Computed values

- tetragonal CaNi2Ga2 intermetallic [P4/nmm], (100) surface plane, 4.1 Å film: DFT-HSE06 calculated E_g 0.0 eV